Calculated properties

With r²SCAN, we obtain for AcGeRuO6 in P-31c, #163 a ⟨q_Bader⟩(Ac) of 2.43 e, a ⟨q_Bader⟩(Ge) of 2.52 e, a ⟨q_Bader⟩(Ru) of 2.14 e and a ⟨q_Bader⟩(O) of -1.18 e.
Calculations on Zr3CrSe8 in R-3m, #166 with r2SCAN+rVV10 yield a compression modulus of 34 GPa.